First-principles data

compound  symmetry  case  method  result
C2SiTaTi2  P3m1, no. 156  -  GGA-PBEsol  density of states within about 0.4 eV of the Fermi energy 0.328 states/eV per atom
ordered Sc0.5Al0.5N  P3m1, no. 156  (11-20)-oriented surface, 8.3 Å film  GGA-PBEsol  valence band maximum below the vacuum level 4.35 eV
ordered W0.5Mo0.5S0.5Se1.5  P3m1, no. 156  chromium at the molybdenum position (Cr_Mo), 1 in 4  GFN1-xTB (tight binding)  theoretical largest energy gap near the Fermi level 0.291 eV; theoretical HOMO-LUMO gap 0.291 eV
rhombohedral Sb  -  -  PBE+D3(BJ)  density of states within about 0.4 eV of the Fermi energy 0.233 states/eV per atom